Simulation summary

r2SCAN predicts that an O atom (bonded to 3 In and 1 Ga; 2.46 Å from the defect) at interstitial H (charge -1; as a hydroxyl; nearest metals Zn at 2.3 Å, Ga at 2.5 Å, In at 2.7 Å, In at 2.7 Å and In at 2.7 Å) in amorphous In-Ga-Zn-O (In:Ga:Zn = 3:2:1) (remark: not checked against measurements; a learned potential made the glass; it may ionize in a larger cell; metals trap two of the electrons, and in HSE06 such forms are almost never as stable as charge +1; includes a lasting rearrangement of the glass; without the cell's charged background, about 0.2 eV higher per unit of positive charge; with the core hole its sign may differ) has an O 1s XPS binding energy shift (initial-state approximation) referenced to the mean of all O sites in the defect-free film of -0.01 eV and an O 1s binding energy shift without final-state effects, relative to the same atom in the absence of the defect of -0.10 eV.

binary-encounter-Bethe (BEB) theory on Hartree-Fock orbitals with an ωB97M-V threshold gives gaseous Sc(SiH3)Cl2 (name: dichloro(silyl)scandium) (remark: not checked against measurements; Hartree-Fock's electronic state may differ from DFT's) an electron-impact total ionization cross section (TICS) at 10 eV of 0.137 Å², an electron-impact total ionization cross section (TICS) at 12 eV of 0.559 Å², an electron-impact total ionization cross section (TICS) at 15 eV of 2.36 Å², an electron-impact total ionization cross section (TICS) at 20 eV of 6.06 Å², an electron-impact total ionization cross section (TICS) at 30 eV of 10.6 Å² and an electron-impact total ionization cross section (TICS) at 50 eV of 13.6 Å².

one-shot HSE06 on r2SCAN+rVV10 orbitals and geometries gives a free-standing (-111) film of 6 cation layers cut from monoclinic (P21/c) HfO2 (bare, doped with 2 Gd for Hf and 1 O vacancy per 44 Å² cell, dopants in the outermost cation layer) (remark: not checked against measurements) a dissolution energy of bixbyite Gd2O3 with displaced host cations forming monoclinic HfO2 of -0.424 eV per Gd.

ωB97M-V without VV10//ωB97X-D3(BJ) predicts that gaseous AlBr3(SMe2) (name: tribromo(dimethyl sulfide)aluminium) (remark: not checked against measurements) has a mean static electronic polarizability ⟨α⟩ of 19.9 Å3.

r2SCAN predicts that H migration by the interstitial mechanism in V2N (P-31m) (at the highest saddle for diffusion within the (001) plane, H next to 3 V) (remark: rough, from a coarse k-mesh) has a V_rel of 2.3 Å3.

PBEsol gives diffusion of the Ga_Ni-Va_Ni complex in orthorhombic NiSi (Pnma, #62) (path: the lowest for long-range travel along one line) (remark: a rival form or path lies close; not checked against measurements) a migration volume ΔV_m = ∂E_m/∂P of 7.4 Å3, a biaxial strain sensitivity of the activation energy for migration, (001) plane, tension positive of -68 meV/% and a dE_m/dε (uniaxial stress ∥ [100], tensile ε > 0) of -53 meV/%.

PBEsol on HSE06 geometries predicts that Cr on Ga's site in β-Ga2O3 (C2/m) (charge +2, spin 1/2, on the Ga site with 4 O at a mean 1.84 Å, about Cs symmetry, nucleus: Cr with 4 O at 1.67 to 1.71 Å, part of the defect and with the most spin) (remark: not checked against measurements) has a ⁵³Cr quadrupole coupling constant of 11.8 MHz.

r2SCAN+rVV10 gives TaF5 on the hydroxylated (-111) facet of monoclinic-phase HfO2 bearing both terminal (2.3 nm⁻²) and bridging (2.3 nm⁻²) OH (not dissociated, surface concentration 0.76E14 cm-2) (remark: partly dissociated, with a bond stretched by over 18%; distant slab atoms move, so it may depend on the cell's size; a bond of the surface opens) a q_ads (Bader, net) of -0.36 e and an adsorption-induced vacuum level shift of 0.39 eV.